Calculations on the Co(iPr-dad)2/SiH2I2 thermal ALD process for CoSi on CoSi(100) with mixed Co/Si termination (doses: 10 Pa for 2 s then 100 Pa for 10 s, with 5 s purges, iPr-dad: 1,4-diisopropyl-1,4-diazabutadiene) with a mean-field microkinetic model on optB88-vdW//rev-vdW-DF2 (worse than guessing on published processes) (remark: this model missed its lab check; growth from the precursor alone may be false; the model has no sink for the precursor's carbon, so any that stays limits growth; some by-products' volatility is assumed; self-limited growth, off the film's composition, with solid C favoured) yield a net GPC (Co, 400 °C) of 0.31 atoms/nm² and a net GPC (Si, 400 °C) of 0.62 atoms/nm².
With a mean-field microkinetic model on RPBE//rev-vdW-DF2 (worse than guessing on published processes), we obtain for thermal atomic layer deposition of CoSi2 from Co2(CO)8, followed by SiH4 and then H2, on the Si-terminated CoSi2(111) surface (doses: 10 Pa for 2 s then 100 Pa for 10 s then 100 Pa for 10 s, with 5 s purges) (remark: this model missed its lab check; growth from the precursor alone may be false; the model has no sink for the precursor's carbon, so any that stays limits growth; no growth of CoSi2, with solid SiC favoured; that may be false, as this functional puts deposition too far uphill; not yet steady) a net GPC (Co, 100 °C) of 0.00 atoms/nm² and a net GPC (Si, 100 °C) of 0.00 atoms/nm².